crystal; symmetry; system; theory; remark; result
an O vacancy in amorphous InGaZnO4 of low density (5.24 g/cm³); -; 168-atom sample no. 3, Fermi level at the conduction band minimum, against ½O2; DFT-r2SCAN; "a learned potential made the glass; not checked against measurements; corrected for the glass's own relaxation"; formation energy at the most stable site in charge state +2 1.87 eV
layered hexagonal (held flat) AlN with Mg on 25% of the cation sites and Ta on 12.5% of the cation sites; -; clamped to the wurtzite phase's (0001) plane at -2% biaxial strain, one quasi-random Al30Mg12Ta6N48 cell; r2SCAN+rVV10; -; "effective coordination of N atoms 3.5; mean bond length at N sites 1.848 Å"
TiN(100) (clean surface); -; "bis(ethylcyclopentadienyl)ruthenium adsorbed on a full inhibitor layer of trichloro(propyl)silane (bound by Si(nPr)Cl3 → SiC3H7Cl2* + Cl*; 1.7 per nm²), lateral cell area 1.78 nm², under 10 Pa of gas"; transition-state theory on rev-vdW-DF2//r2SCAN+rVV10; "not checked against measurements; with estimated vibrations"; common logarithm of the fraction of sites occupied by the intact molecule at equilibrium at 250 °C, disregarding reactions -7.5
tetragonal MoSi₂ (moly disilicide); No. 139; silver substitutional on silicon; DFT-r2SCAN; "not checked against measurements; may not be converged with the cell's size"; "formation energy relative to the most stable Ag site in the extreme Mo-rich limit, where a native defect has zero formation energy 0.00 eV; formation energy relative to the most stable Ag site in the extreme Si-rich limit, where a native defect has zero formation energy 3.78 eV; formation energy above that of the most favorable Ag site, for chemical potentials at the middle of their allowed range 0.00 eV"
Si(111), with one H on each top Si atom; -; "etch step (*Si)SiF3 + HF(g) + HF(g) → *SiH + HF(g) + SiF4(g) (HF breaking the last Si-Si back bond, with a second HF as the proton's relay; once the site has reacted with 2 HF), 1.15 nm² cell"; RPBE//r2SCAN+rVV10; r2SCAN+rVV10 missed its lab check on barriers; "reaction barrier with respect to the adsorbed reactant 2.01 eV; relative energy of the transition state, with the separated reactants as zero 1.74 eV; reverse activation energy from an intermediate 3.49 eV"
hybrid organosilica glass (SiCOH) with CH₂ substituted for one in four bridging oxygens (simulation cell Si₃₂C₁₆O₄₈H₃₂); -; one Xe atom; r2SCAN+rVV10; "not checked against measurements; the glass is a bond-switching model"; "solution energy E_sol at the lowest-energy site (gas-phase reference, negative = bound, median over 5 simulation cells) -0.37 eV; zero-point-corrected solution energy at the lowest-energy site (gas-phase reference, negative when bound, median over 5 cells) -0.36 eV"
Rh(acac) + HCl → RhH(acac)Cl (oxidative addition, gas phase); -; acac: acetylacetonate; ωB97X-D3(BJ); a ground state's spin is unsure; Rh partial charge in the first reactant (Hirshfeld scheme) 0.36 e
amorphous In-Ga-Zn-O (In:Ga:Zn = 3:1:1); -; "O atom (bonded to 3 In and 1 Ga; 3.31 Å from the defect) at interstitial H (charge -1; as H on metal; nearest metals Ga at 1.6 Å, Ga at 2.1 Å, Ga at 3.1 Å, In at 3.2 Å and In at 3.2 Å)"; DFT-r2SCAN; "such values missed their lab check; a learned potential made the glass; usually not the lowest form at this charge"; "NQCC C_Q for ¹⁷O 2.77 MHz; EFG asymmetry parameter η 0.51"
H₂O adsorbed on Ge(111)-(1×1)-H with monolayer H termination of the top Ge atoms; -; associative (non-dissociative) adsorption at 0.80 nm⁻²; r2SCAN+rVV10; -; "sum of the net atomic Bader charges over the adsorbate -0.01 e; VL shift upon adsorption -0.12 eV"
HfO2; Pca21; interstitial H next to interstitial H, charge +1, spin 1/2, about C1 symmetry, nucleus: Hf with 7 O at 2.13 to 2.21 Å and 1 H at 2.45 Å, 2.59 Å from the atom with the most spin; PBEsol on HSE06 geometries; "hardly checked against measurements for such a metal; this charge is never the stable one; the electron may be partly the host's own; the orbital term is left out, and may be large; the isotropic part lacks core polarization"; "A_iso(¹⁷⁷Hf) 3.16 MHz; axial part (A∥ − A_iso)/2 of the ¹⁷⁷Hf hyperfine tensor 9.97 MHz"
β-Si₃N₄(0001) with 6.0 NH₂ and 6.0 NH per nm², after adsorbing 4.0 HCl per nm²; -; 1.50 nm^2 surface supercell; HSE06//r2SCAN+rVV10; -; "HOMO level of the slab's upper half relative to vacuum -6.89 eV; lowest empty level of the top half of the slab, measured from vacuum -1.09 eV"
amorphous Si2N2O; -; reaction Si-O + H2 → Si-H + H-O of one molecule with one Si-O bond, at one 1.68 Å bond picked for a low product, with the attacked Si bonded to 3 O and 1 N, and the leaving O to 2 Si at an angle of 89° to the bond, with the molecule beside it, before it reacts; r2SCAN+rVV10; a learned potential made the glass; "internuclear distance r between the attacked silicon and the leaving oxygen 1.68 Å; d(Si–H) between the attacked atom and the attacking atom from the molecule 2.59 Å; distance of the transferred hydrogen from the incoming molecule's attacking hydrogen 0.74 Å; leaving O–transferred H separation 2.67 Å"
the gas-phase dissociation ZrH3(SH) → ZrH2(SH) + H; -; -; CCSD(T)//ωB97X-D3(BJ); not checked against measurements; bond strength (BDE, 0 K) 3.06 eV
aqueous oxidation of the Si-Si bond of Si(BH3⁻)(SiH3)(OH)-SiH3 (a cluster model of silicon with boron) by HO2⁻; -; 3 additional explicit water molecules, 1 M etchant, stepwise oxidation; r2SCAN-D4/SMD//B3LYP-D4; "this method missed its lab check; continuum solvation is poor at so high a charge"; "Gibbs free energy barrier at 25 °C (largest rise from the reactants or any preceding minimum) 33.7 kJ/mol; log10 of the per-bond transition state theory rate in s⁻¹ at 25 °C in 1 M etchant 6.9"
wurtzite aluminium nitride; -; antimony substitutional on nitrogen, lowest-energy configuration for each charge state; DD-r2SCAN; not checked against measurements; "ε(+/0) − E_v 2.52 eV; d(E_T − E_V)/dp, +1/0 level 11 meV/GPa; pressure dependence of the (+1/0) level depth below E_C, d(E_C − E_T)/dP 33 meV/GPa"
reaction Ir(acac)(CO)2(g) + 5/2 H2(g) → Ir(s) + 4 CO(g) + 3 CH4(g); -; acac: acetylacetonate; rev-vdW-DF2; this method missed its lab check, putting depositions too far uphill; "reaction energy without zero-point or thermal corrections 1.27 eV; reaction Gibbs energy at 200 °C with all gaseous species at partial pressures of 1 bar -1.39 eV; reaction Gibbs energy at 300 °C with all gaseous species at partial pressures of 1 bar -1.94 eV; reaction Gibbs energy at 400 °C with all gaseous species at partial pressures of 1 bar -2.48 eV"
α-cristobalite SiO₂(101) slab with 4.9 single Si–OH groups per square nanometer of surface; -; "reaction O-AlMe2* + NH2 → O-AlMe(CH2)* + NH3 (hydrogen abstraction by a radical; following O-H* + AlMe3 → O-AlMe2* + CH4; the grafted Al is bonded to one O and one OH of the surface), slab area 1.63 nm² per cell"; rev-vdW-DF2//r2SCAN+rVV10; "not checked against measurements; depends by tenths of an eV on whether the radical is hydrogen-bonded; depends on whether the radical takes a hydrogen bond"; "ΔE‡ relative to the adsorbed reactants 0.09 eV; energy of the activated complex with the isolated reactants taken as zero -0.35 eV; reverse barrier height measured from the adsorbed product state 0.46 eV; largest energy rise from any state to any later state along the reaction coordinate, including product desorption 0.32 eV"
Zr(NMe2)4 adsorbed on bare anatase TiO2(101); -; associative (non-dissociative) adsorption at 0.52 nm⁻²; ωB97M-V//r2SCAN+rVV10; "not checked against measurements; partly dissociated, with a bond stretched by over 18%"; adsorption energy (negative if bound) -3.95 eV
aqueous conversion of [Zn(CHN4)(H2O)5]⁺ (octahedral, singlet, ligand bound by 1 ring N) to [Zn(CHN4)(H2O)4]⁺ (trigonal bipyramidal, singlet, ligand bound by 1 ring N); -; "balanced by liquid water; ligand, in any protonation state: tetrazolate"; ωB97M-V/SMD//B3LYP-D4 with no outer waters; not checked against measurements; standard Gibbs free energy change at 25 °C 3.4 kJ/mol
free-standing 2H-MoTe₂ monolayer with Ge at the Mo site; -; -; DFT-HSE06; -; "upper limit of the stable charge-state range 1 e; lowest thermodynamically stable charge state -1 e"
Ni(CH2CHCH)Cp adsorbed on Si-terminated NiSi2(111); -; -; rev-vdW-DF2; -; "minimum adsorbate–surface Ni–Si distance 2.28 Å; shortest nickel-nickel bond from adsorbate to surface 2.56 Å; minimum adsorbate–surface C–Si distance 1.87 Å; max. Ni-C bond length (adsorbate) 2.25 Å; largest C-C bond length inside the adsorbate 1.52 Å"
SiCl₂OCH(CH₃)₂ on Si-terminated C54-TiSi₂(111); -; -; optB88-vdW//rev-vdW-DF2; the same calculation in rev-vdW-DF2 missed its lab check; E_f vs. CH₄(g), H₂O(g), SiH₄(g), HCl(g) and H₂(g) -1.77 eV
ZnS; F-43m; intrinsic stacking fault on (111), under 2% tensile biaxial strain in the plane, repeated every 52 Å; TASK on r2SCAN geometries; "not checked against measurements; a shift away from the gap comes only from the repetition"; "calculated BGN -0.017 eV; ΔE_v relative to the perfect crystal -0.006 eV; conduction-band-edge shift with respect to the defect-free crystal, ΔE_CBM 0.012 eV"
the gas-phase dissociative ionization e⁻ + Si(SiMe3)F2 → Si(SiMe3)F + F⁺ + 2 e⁻; -; -; CCSD(T)//ωB97X-D3(BJ); not checked against measurements; thermodynamic threshold (T = 0 K) 22.87 eV
the bcc Mo(110) / 15 atomic planes of Ta-terminated rock-salt TaN(111) / bcc Mo(110) junction; -; listed from the bottom up, matched at 6:5:6 surface cells, strained by up to 0.9%, each crystal's close-packed rows turned from the last one's by 19° then 19°; DFT-r2SCAN; "this method missed its lab check; an idealized interface; a layer is distorted or partly rebuilt"; adhesion energy per unit area at the upper Mo/TaN interface 5.23 J/m^2
hydrolysis of the Ge-Ge bond in Ge(GeH₃)₂(OH)-GeH₃ (a cluster model of germanium) in aqueous solution; -; direct mechanism in pure water, no adduct, 3 extra explicit H2O; ωB97M-V/SMD//B3LYP-D4; "this method missed its lab check; rough, as its top isn't a saddle; ωB97M-V's barriers for Ge and SiGe are far above those from measured etch rates"; "gas-phase electronic contribution to ΔG‡ at 25 °C 153.2 kJ/mol; solvation part of ΔG_act (continuum model, T = 25 °C) -55.4 kJ/mol; ΔZPE term of the free-energy barrier ΔG‡ at 25 °C -0.8 kJ/mol; ΔH‡_thermal (25 °C, excl. ZPE) -0.8 kJ/mol; -TΔS term in the Gibbs free energy barrier at 25 °C 46.3 kJ/mol"
Mo(110) (clean surface); -; C atom (bonded to 2 O and C, and to Mo of the surface) of intact adsorbed EtCOOH, surface concentration Γ = 0.89 nm⁻²; PBEsol ΔSCF on r2SCAN+rVV10 geometries; its lab check passed, but had no case like this; C 1s binding energy (referenced to the Fermi level, calibrated to one measured line) 286.64 eV
gas-phase reaction CoCp(C4H6) → CoCp + butadiene; -; C4H6: butadiene; r2SCAN-D4//PBE0-D3(BJ); not checked against measurements; bond dissociation enthalpy at 298 K 306.8 kJ/mol
hexagonal gallium mononitride; -; vacancy-tin pair (V_{Ga}–Sn_{Ga}), total magnetic moment 2 μB for q = 0 and 1 μB for q = -1; DFT-r2SCAN; such energies were too low in their lab check; "vertical emission energy for radiative capture of an electron by the defect in charge state 0 0.97 eV; Franck-Condon photoionization energy for electron release from charge -1 1.75 eV; vertical luminescence energy for valence-band hole capture, initial defect charge -1 0.61 eV; vertical photoionization energy for hole emission from charge state 0 1.40 eV"
orthorhombic CaSi (calcium monosilicide); No. 63; Ca excess of 0.2 at.%; RPBE + dilute-defect thermodynamics; "the same calculation in r2SCAN missed its lab check on diffusion in compounds; a lower path may exist"; "E_a,eff(V_Si, ∥b, 300 °C), formation + migration 3.19 eV; total effective activation energy Q_b for diffusion parallel to the b axis by the Ca antisite/vacancy defect pair at 300 °C, sum of formation and migration terms 2.41 eV; total effective activation energy Q_b for diffusion parallel to the b axis by the Si antisite/vacancy defect pair at 300 °C, sum of formation and migration terms 7.55 eV; effective activation energy for divacancy-mediated diffusion along the b axis at 300 °C (formation + migration) 4.19 eV; effective activation energy for diffusion via Ca interstitials along the b axis at 300 °C (formation + migration) 3.80 eV; effective activation energy for diffusion via Si interstitials along the b axis at 300 °C (formation + migration) 4.11 eV"
amorphous SiO2 on amorphous InGaZnO4; -; "In atom (bonded to 6 O at 2.07 to 2.32 Å; 2.0 Å into the amorphous InGaZnO4 from the interface) in a stack"; r2SCAN ΔSCF on HSE06 geometries; "atoms' shifts narrowly missed their lab check; one small model of the interface"; In 3d chemical shift from the average binding energy in the bulk-like region of the amorphous InGaZnO₄ -0.23 eV
the reactant complex of the gas-phase reaction Hf(CH3)2Cp2 + SiF(OH)(OSiH3)2 → Hf(OSiF(OSiH3)2)(CH3)2Cp + CpH; -; "singlet; second reactant: a molecular model of a silanol beside a fluoride; surface modeled: silica"; ωB97X-D3(BJ); -; "interatomic distance R(Hf-C) for the bond cleaved during the reaction 2.49 Å; Mayer bond order of the Hf–C bond broken in the reaction 1.78; interatomic distance R(H-O) for the bond cleaved during the reaction 0.97 Å; Mayer bond order of the H–O bond broken in the reaction 0.88; r_Hf–O (bond formed during the reaction) 4.03 Å; Mayer bond order of the new Hf–O bond made by the reaction 0.00"